Simulation summary

[harmonic transition-state theory on rev-vdW-DF2] Br loss from SiBr₂I* to give SiBrI* and Br* on Si-terminated C49-TiSi₂(021) (a axis shortest, b axis longest) (remark: this method missed its lab check on barriers; the surface itself rearranges; a bond is so stretched that an adsorbate may be little more than its pieces; the barrier may be far too high, as the path may not begin at the reactant's lowest pose): log₁₀ of the forward rate constant kf (s⁻¹) at 200 °C = 5.6, log₁₀ of the forward rate constant kf (s⁻¹) at 300 °C = 6.9, log₁₀ of the forward rate constant kf (s⁻¹) at 400 °C = 7.8
[transition-state theory on rev-vdW-DF2//r2SCAN+rVV10] Si(001)-(2×1):H with one C atom immediately below the reaction site, which is itself not part of the H coverage, reaction Ge2H6(g) → GeH3* + GeH3* (dissociative adsorption) at the two atoms of one dimer (bare Si and bare Si), surface cell area 2.36 nm² (remark: r2SCAN+rVV10 missed its lab check on barriers; a lower path may exist): log10 of the reaction rate per free site in s⁻¹ from the gas at 1 Torr and 400 °C = -1.5, log10 of the reaction rate per free site in s⁻¹ from the gas at 1 Torr and 600 °C = -0.8, log10 of the reaction rate per free site in s⁻¹ from the gas at 1 Torr and 800 °C = -0.3, log10 of the reaction rate per free site in s⁻¹ from the gas at 1 Torr and 1000 °C = 0.0, log10[k(400 °C)/s⁻¹], starting from the adsorbed state = 5.8, log10[k(600 °C)/s⁻¹], starting from the adsorbed state = 7.2
[rev-vdW-DF2] SiOC(CF3)(CHC(CF3)(O)) adsorbed on Ir(111) (remark: some starts fell apart, so it may be short-lived): shortest O–Ir bond length between adsorbate and surface = 2.04 angstrom, shortest C–Ir bond length between adsorbate and surface = 2.17 angstrom, shortest Si–Ir bond length between adsorbate and surface = 2.31 angstrom, max. O-C bond length (adsorbate) = 1.47 angstrom, longest C-C bond length in the adsorbate = 1.55 angstrom, O–Si bond length in the adsorbate = 1.66 angstrom
[r2SCAN with semicore states] amorphous InGaZnO_x (In/Ga/Zn molar ratio 2/2/1), O atom (bonded to 1 In, 2 Ga and 1 Zn at 1.92 to 2.19 Å), melt-quench model no. 3, without defects (remark: such values missed their lab check; a learned potential made the glass): C_Q (e²qQ/h) of ¹⁷O = 2.22 MHz
[r2SCAN+rVV10] monoclinic (P21/c) HfO2 with W on 6.25% of the cation sites and compensating vacancies on 3.12% of the cation sites, stress-free, one quasi-random Hf29W2O64 cell (remark: not checked against measurements): shortest axis of the pseudocubic unit cell = 5.078 angstrom, intermediate edge length of the pseudocubic cell = 5.177 angstrom, longest cell edge in the pseudocubic setting = 5.227 angstrom
[a mean-field microkinetic model on rev-vdW-DF2 (worse than guessing on published processes)] Ru-on-Ru(0001) thermal ALD (Ru(PhEt)(chd) → O₃), doses: 10 Pa for 2 s then 100 Pa for 10 s, with 5 s purges, PhEt: ethylbenzene, chd: 1,3-cyclohexadiene (remark: this model missed its lab check; the model has no sink for the precursor's carbon, so any that stays limits growth; rests on which adsorbates are assumed to crowd each other; the precursor may go on decomposing, so the real window may end far lower; the film may be impure): lowest deposition temperature within the ALD window, scanned from 50 to 400 °C = 300 °C
[DFT (LDA)] wurtzite AlN with Ca on 18.8% of the cation sites and compensating vacancies on 6.25% of the N sites, stress-free, one quasi-random Al39Ca9N45 cell (remark: the same calculation in r2SCAN+rVV10 missed its lab check): high-frequency relative permittivity ε∞ perpendicular to c = 5.16, high-frequency dielectric constant parallel to the c axis = 5.41
[LAK on r2SCAN geometries] amorphous InGaZnO₄ cooled from the melt at 270 K/ps, O atom (bonded to 1 In and 2 Ga; 3.42 Å from the defect) at interstitial H (charge -1; as a hydroxyl; nearest metals Zn at 2.6 Å, Zn at 2.7 Å, Zn at 2.8 Å, In at 2.9 Å and In at 3.3 Å) (remark: such values missed their lab check; a learned potential made the glass; metals trap two of the electrons, and in HSE06 such forms are almost never as stable as charge +1; includes a lasting rearrangement of the glass): C_Q (e²qQ/h) of ¹⁷O = 5.21 MHz
[rev-vdW-DF2] 5-layer stack of GaSe in AbbA BccB AbbA BccB AbbA stacking, stacking listed bottom to top, anions in uppercase (remark: not checked against measurements): a (fixed at the monolayer value) = 3.783 angstrom, interlayer binding energy per unit area per interface = 15.65 meV/Å², electrostatic potential difference (vacuum above minus vacuum below) = 0.0 mV, 2D electric polarization along the upward surface normal = 0.000 pC/m
[ωB97M-V//r2SCAN+rVV10] InF₃ bulk (R-3c), etch reaction InF3(s) + 2 HBr(g) → InFBr2(g) + 2 HF(g) (remark: only r2SCAN+rVV10 has a lab check's verdict): energy change of the overall reaction per etched atom = 1.76 eV
[HSE06 on r2SCAN geometries] amorphous Ga2O3, O atom (bonded to 3 Ga; 3.82 Å from the defect) at interstitial H (charge +1; as a hydroxyl; nearest metals Ga at 2.4 Å, Ga at 2.5 Å, Ga at 2.6 Å, Ga at 2.6 Å and Ga at 2.7 Å) (remark: such values missed their lab check; a learned potential made the glass): C_Q (e²qQ/h) of ¹⁷O = 5.48 MHz
[DFT-r2SCAN] H interstitial in amorphous In-Ga-O (In:Ga = 1:5), realization no. 3 of the 180-atom cell (remark: a learned potential made the glass; the activation energy is too high, to judge by measurements): effective long-range hopping barrier with the deepest site as energy zero, charge +1 = 1.64 eV
[r2SCAN ΔSCF on r2SCAN+rVV10 geometries] bare Rh(111), surface Rh atom (bonded to 9 Rh, and to 2 C of the adsorbate; 0.2 Å above the adsorbate-free surface's top heavy atom) beside reacted thiophene (rearranged), coverage 1.01 per nm² (remark: its lab check passed, but had no case like this; other products may be lower): Rh 3d5/2 core-electron binding energy (CEBE) from EF on a scale anchored to one measured line = 307.10 eV, Rh 3d5/2 CLS relative to the substrate component = -0.12 eV, Rh 3d5/2 initial-state shift vs. the substrate line = -0.35 eV, final-state contribution to the Rh 3d5/2 core-level shift relative to the substrate peak = 0.23 eV
[DD-r2SCAN] zinc-blende SiGe (No. 216), complex of Sb on the Si site and the Ge vacancy (SbSi–VGe), ordered alloy, total magnetic moment 0 μB for q = -1 and 1 μB for q = -2 (remark: it has rearranged away from the named sites; the same atoms are lower as another defect; a lower electronic state was found; one vibration describes it poorly; such values missed their lab check): HR factor, q = -1, starting at the q = -2 geometry = 1.5, effective vibrational energy ħΩ of the charge -1 state along the -1/-2 configuration coordinate = 11 meV, HR factor, q = -2, starting at the q = -1 geometry = 27, effective vibrational energy ħΩ of the charge -2 state along the -1/-2 configuration coordinate = 9 meV, 0 K emission peak width (FWHM) for capture of a CBM electron by the -1 charge state = 0.05 eV
[DFT-r2SCAN] cation-codoped polar orthorhombic HfO₂ containing Gd (6.25% of cation sites) and Nb (6.25% of cation sites), cell relaxed to zero stress, single Hf₂₈Gd₂Nb₂O₆₄ SQS, all units switched together via the tetragonal structure (remark: not checked against measurements): ΔE between final and initial polarization states, E_final − E_initial, with dopants kept on their original sites = -3.6 meV per formula unit, half of the polarisation reversal 2P_s along the c-axis = 51.4 μC/cm²
[DFT-r2SCAN] titanium silicide (TiSi) (No. 62), free-standing [100] nanowire (d = 0.42 nm), 6-atom Ti₃Si₃ repeat unit, axial transport at 300 K (remark: not checked against measurements; partly reconstructed from the ideal cut; magnetic here, unlike the bulk, perhaps spuriously): ballistic conductance at E − EF = -0.2 eV = 0.465 G₀, ballistic conductance at E − EF = -0.1 eV = 0.0388 G₀, ballistic conductance at E − EF = +0.1 eV = 0.0685 G₀, ballistic conductance at E − EF = +0.2 eV = 0.442 G₀
[PBE0-D3(BJ)] gaseous Pt(OAc)2: permanent electric dipole moment = 0.00 D, HOMO level = -7.00 eV, calculated HOMO–LUMO gap = 5.63 eV, zero-point vibrational correction = 274.0 kJ mol⁻¹, S⦵(298 K) = 417 J/(mol K), harmonic wavenumber of the most intense infrared absorption = 1551 1/cm
[r2SCAN+rVV10] Ca₂HfO₄ member of the Ruddlesden-Popper homologous series, (001)-oriented film, -2% in-plane biaxial strain, Pbca phase (remark: not checked against measurements): total-energy difference (strained minus stress-free cell) = 65.4 meV per formula unit, in-plane stress (σxx + σyy)/2 (tensile positive) = -4.6 GPa
[PBEsol ΔSCF on r2SCAN+rVV10 geometries] fluorinated monoclinic ZrO₂(-111) with a surface F density of 18.0 × 10¹⁴ cm⁻² (remark: its lab check passed, but had no case like this; the surface is metastable, as it has a lower form): O 1s binding energy (interior line, about 5 Å deep, referenced to the vacuum level, calibrated to one measured line) = 537.52 eV
[LAK on r2SCAN geometries] ZnO (hexagonal, P63mc) with 6.25% Br occupancy on the O site (2.6×10²¹ cm⁻³), periodically repeated neutral dopants, lattice constants fixed at the undoped r2SCAN values, no SOC (remark: the same calculation in HSE06 missed its lab check): m*e,opt = 0.586 m_e, unscreened plasma frequency = 2.49 eV
[r2SCAN with HSE06 band edges] lead zirconium titanium oxide (Pb₂ZrTiO₆) (No. 160), W on the Pb site (WPb), site 3a, first coordination shell 9 × O, average site–O distance 2.77 Å (remark: spin-orbit coupling matters here, and is left out; less sure for a partly filled d or f shell; a charge may not be stable; the host's gap is unsure): (+4/+3) charge transition level above the VBM = 2.36 eV, (+4/+3) charge transition level below the CBM = 1.52 eV, (+3/+2) charge transition level above the VBM = 2.53 eV, (+3/+2) charge transition level below the CBM = 1.35 eV
[scalar-relativistic Hartree-Fock] neutral Be atom interacting with a neutral Al atom in vacuum, lowest electronic state found, relative to the separated-atom limit (remark: not checked against measurements): E_int at R = 0.25 Å = 860.5 eV, E_int at R = 0.3 Å = 617.3 eV, E_int at R = 0.35 Å = 450.2 eV, E_int at R = 0.4 Å = 331.3 eV, E_int at R = 0.45 Å = 246.0 eV, E_int at R = 0.5 Å = 184.8 eV
[PBE0-D3(BJ)//ωB97X-D3(BJ)] reaction Ni(OH)₂(g) + e⁻ → Ni(OH)⁺(g) + OH(g) + 2e⁻ (remark: not checked against measurements): Eth (thermochemical, 0 K) = 12.34 eV
[r2SCAN+rVV10] Ti on W's site beside an adatom of H in free-standing monolayer 2H-WSe2 (remark: the same atoms are lower as another defect; not checked against measurements): formation energy when neutral (from hcp Ti, H2 gas and bcc W) = -0.34 eV
[DFT-r2SCAN] an O vacancy near the interface of amorphous HfO2 on amorphous InGaZnO4, 5.1 Å into the amorphous InGaZnO4 from interface 1, at a site bonded to 2 Ga + 1 In + 1 Zn (remark: one site in one model; one charge is only metastable; the glass itself may hold the carrier; the defect moves or rebonds away from this site; not converged with the cell's size; a lower structure may be missing; the same calculation in HSE06 missed its lab check): Fermi level above the amorphous InGaZnO₄ VBM at which charge states +2 and 0 have equal formation energy = 2.39 eV
[rev-vdW-DF2] the reaction Mo((CH3)3CN)(NH2)* → Mo((CH3)3CN)(NH)* + H* on Mo/N-terminated β-Mo2N(001) (remark: the program warned about an electronic state): breaking N-H bond distance at the TS = 1.46 angstrom, absolute value of the transition-state imaginary frequency, frozen slab = 1318 1/cm, net adsorbate charge at the transition state from Bader analysis = -0.84 e, ZPE correction to the forward barrier = -0.19 eV
[LAK ΔSCF on r2SCAN geometries] amorphous ternary oxide containing indium and zinc in a mole ratio of 1 to 1, In atom (neighbours O at 2.02, 2.12, 2.13, 2.17 and 2.23 Å; nearest metal In at 3.22 Å; 2.8 Å from the defect) at interstitial H (charge +1; as a hydroxyl; nearest metals In at 2.6 Å, In at 2.6 Å, In at 2.7 Å, In at 2.8 Å and In at 2.8 Å) (remark: not checked against measurements; a learned potential made the glass; includes a lasting rearrangement of the glass; without the cell's charged background, about 0.2 eV higher per unit of positive charge): In 3d core-level shift (CLS) from the mean In binding energy in the pristine film = 0.25 eV
[r2SCAN+rVV10] clean cubic TaN(100) in a distorted geometry, surface Ta atom (bonded to 5 N, and to S of the adsorbate; 0.6 Å below the adsorbate-free surface's top heavy atom) beside reacted SF6 (split into F2S (on Ta) and 4 × F (on Ta)), at a coverage of 0.65/nm² (remark: the thin slab distorts; the surface is metastable, as it has a lower form; other products may be lower): minimum Ta–N bond length = 2.20 angstrom, max. Ta-N bond distance = 2.33 angstrom, length of the Ta-S bond to the adsorbed species = 2.57 angstrom
[LAK] niobium platinum silicide (NbPtSi) (No. 62), r2SCAN-optimized geometry with lattice parameters b < a < c: (ρ₀λ)_a, constant mean free path = 26.4 ×10⁻¹⁶ Ω m², ρ₀λ product along b (constant mean free path approximation) = 17.9 ×10⁻¹⁶ Ω m², (ρ₀λ)_c, constant mean free path = 17.9 ×10⁻¹⁶ Ω m², resistivity-mean free path product ρλ in the constant-λ approximation (from the orientationally averaged conductivity) = 20.0 ×10⁻¹⁶ Ω m²
[RPBE on r2SCAN+rVV10 geometries] single Fe atom on unsupported 1H-phase WS₂ monolayer with a W vacancy and three of the S atoms bonded to it also missing, cut from the upper face (remark: the same calculation in r2SCAN+rVV10 missed its lab check): −ΔE_ads at the most stable site, relative to the free atom = 5.00 eV, energy relative to an adatom on the pristine sheet at its deepest site = -3.79 eV
[harmonic transition-state theory on optB88-vdW//rev-vdW-DF2] surface reaction MoF₂(ads) + H(ads) → MoF(ads) + HF(ads) on Mo(111) (remark: the same calculation in rev-vdW-DF2 missed its lab check on barriers): log10 of the site-normalized forward rate constant in s⁻¹ at unit coverages, 200 °C = -4.7, log10 of the site-normalized forward rate constant in s⁻¹ at unit coverages, 300 °C = -1.5, log10 of the site-normalized forward rate constant in s⁻¹ at unit coverages, 400 °C = 0.8, log10 of the backward rate constant in site⁻¹ s⁻¹ at 300 °C and unit coverages = 12.9
[a collision-limit estimate on r2SCAN-D4//PBE0-D3(BJ)] gas-phase reaction MoCl(NMe2)4 → MoCl(NMe2)3 + NMe2 (remark: not checked against measurements): maximum possible log10 k∞ at 200 °C, k∞ in s⁻¹ = -2.0, maximum possible log10 k∞ at 300 °C, k∞ in s⁻¹ = 1.7, maximum possible log10 k∞ at 400 °C, k∞ in s⁻¹ = 4.3